Calculated properties

[RPBE] Mg at the coincidence interface of Mo(110) with N-terminated wurtzite AlN(000-1), one solute atom per 0.84 nm², matched at 6:5 surface cells, rotated by 19.5°, AlN strained by 1.4% and -0.6% (remark: not checked against measurements; an idealized interface, with no sites tried inside the AlN): E_seg at the most favorable segregation site, relative to a substitutional site in bulk Mo (negative if bound) = -1.07 eV
[r²SCAN] Y at the coincidence interface of Mo(110) with TiN(001), substituting on the most open Mo site, one solute atom per 0.84 nm², matched at 12:10 surface cells, rotated by 26.2°, TiN strained by -1.9% and -4.1% (remark: not checked against measurements; an idealized interface, with no sites tried inside the TiN): impurity segregation energy with respect to the substitutional position in bulk Mo (negative = attractive) = -1.61 eV